DFT results

HISS predicts that Si on Hf's site near the interface of monoclinic HfO2(001) on amorphous SiO2 (site bonded to 7 O atoms, 3.9 Å on the monoclinic HfO2 side of interface 1) (remark: one site in one model; shallow levels aren't counted; includes a wider rearrangement of the stack) has a most stable charge state for E_F at the valence band maximum of monoclinic HfO2 of 2 e and an equilibrium charge state q for E_F at the monoclinic HfO2 CBM of -2 e.